Simulation summary

Pt (platinum) (Fm-3m, no. 225)
functional: RPBE on rescaled PBEsol geometries
remark: not checked against measurements
bulk Sharvin conductance per unit area in the [100] direction at 300 K: 2.06 ×10¹⁵ S/m²

TaBr3 + Cl⁺ + 2e⁻ channel in the electron ionization of gas-phase TaClBr3
functional: CCSD(T)//ωB97X-D3(BJ)
remark: not checked against measurements; a ground state's spin is unsure
thermochemical threshold at 0 K: 17.33 eV

the Al adatom on Al/Sc-terminated C15 Al2Sc(110), ideal cut, lowest-energy termination
functional: r²SCAN
remark: this method missed its lab check on pure metals' adatoms; a lower path may exist; uses lower magnetic states in which it wasn't relaxed; this ideal face wouldn't be stable in equilibrium
barrier height for migration crosswise to [-110]: 1.94 eV

β-Si3N4(0001) with 6.0 NH2 and 6.0 NH per nm², band of the scissor of NH2 bonded to Si (3 modes per cell) at the reacting site before the step N-H* + Hf(OMe)4 → N-Hf(OMe)3* + MeOH, 1.5 nm² cell
functional: PBEsol
remark: not checked against measurements
IR intensity per cell with the field normal to the surface: 91 km/mol

adsorbed CHCHO on W(110)
functional: r2SCAN+rVV10//rev-vdW-DF2
remark: the same calculation in rev-vdW-DF2 missed its lab check
reaction energy to form it from the gases CH4, H2O and H2: 0.76 eV

clean Ge(001)-(2×1) surface with Si as the topmost atomic layer, reaction Si2H6(g) → SiH3* + SiH3* (dissociative adsorption; the two halves go to the two atoms of one dimer) at whichever two nearby dimer atoms give the lowest path (bare Si and bare Si), A = 2.56 nm² per surface cell
functional: RPBE//r2SCAN+rVV10
remark: r2SCAN+rVV10 missed its lab check on barriers; a lower path may exist
barrier height referenced to the adsorbed state: 0.52 eV
transition-state energy relative to the separated reactants: 0.72 eV
Ea,rev: 2.47 eV
ΔE‡_overall, largest rise from any state to a subsequent one: 0.72 eV

amorphous InGaZnO4 of low density (4.75 g/cm³), Ga atom (neighbours O at 1.81, 1.81, 1.89 and 1.89 Å; nearest metal Ga at 3.05 Å), defect-free, quenched sample 8
functional: r²SCAN
remark: not checked against measurements; a learned potential made the glass
initial-state ΔBE(Ga 1s) vs. the Ga mean in the defect-free film: -0.07 eV

amorphous In-Ga-Zn-O (In:Ga:Zn = 1:3:2), O atom (bonded to 2 Ga and 1 Zn; 3.54 Å from the defect) at interstitial H (charge -1; as a hydroxyl; nearest metals Ga at 2.4 Å, Zn at 2.6 Å, In at 3.0 Å, Ga at 3.1 Å and Zn at 3.3 Å)
functional: r²SCAN
remark: not checked against measurements; a learned potential made the glass; metals trap two of the electrons, and in HSE06 such forms are almost never as stable as charge +1; includes a lasting rearrangement of the glass; without the cell's charged background, about 0.2 eV higher per unit of positive charge; with the core hole its sign may differ
initial-state ΔBE(O 1s) vs. the O mean in the defect-free film: -0.16 eV
change in the atom's initial-state O 1s binding energy on introducing the defect: 0.09 eV

amorphous In-Ga-Zn-O (In:Ga:Zn = 2:1:1), hydroxyl's O at interstitial H (charge +1)
functional: HSE06 ΔSCF on r2SCAN geometries
remark: a learned potential made the glass; without the cell's charged background, about 0.2 eV higher per unit of positive charge; some sites aren't minima in HSE06; some sites include a lasting rearrangement of the glass
mean O 1s core-level binding-energy shift over 27 sites (relative to the O mean in the defect-free film): 1.64 eV
lowest O 1s core-level shift among 27 sites, relative to the mean O 1s binding energy of the defect-free film: 0.96 eV
shift in O 1s core-electron binding energy (ΔCEBE) from the O average of the film without defects, maximum of 27 sites: 2.37 eV
O 1s core-level shift (CLS) from the mean O 1s binding energy of the defect-free film, averaged over the 6 sites with 2 In and 1 Zn nearest neighbours: 1.54 eV
O 1s XPS binding-energy shift from the element's average in the defect-free film (mean over the 7 sites 3-fold coordinated by In): 1.87 eV
avg. ΔBE(O 1s) (4 sites bonded to 1 In + 1 Ga + 1 Zn, vs. mean O BE of the defect-free film): 1.49 eV

N_C at a C dangling-bond site backed by three Si atoms near the SiO2/4H-SiC{0001} interface, interface 2 (SiO2 on the carbon face, (000-1), of 4H-SiC), 0.9 Å into the 4H-SiC
functional: HISS
remark: one site in one model; not checked against measurements
passivation reaction energy (negative if exothermic) exchanging atoms with N2 molecules and graphite (Fermi level at mid-gap of 4H-SiC): -3.24 eV

amorphous Al2O3 surface with an OH density of 7.2 nm⁻², reaction O-H* + WCl5 → O-WCl4* + HCl at a full inhibitor layer of acetic acid (bound by AcOH + OH* → C2H3O2* + H2O; 5.4 per nm²), less one molecule per cell,, A = 1.11 nm² per cell
functional: rev-vdW-DF2//r2SCAN+rVV10
remark: not checked against measurements; one patch of a glass that a learned potential made; the reference layer relaxed to a lower form; the slab has a lower form
energy of the separated products relative to the separated reactants: -0.04 eV

gas-phase dissociative ionization e⁻ + ZrMeF → ZrMe + F⁺ + 2 e⁻
functional: CCSD(T)//ωB97X-D3(BJ)
remark: not checked against measurements; a ground state's spin is unsure; spin-contaminated
thermochemical threshold at 0 K: 23.94 eV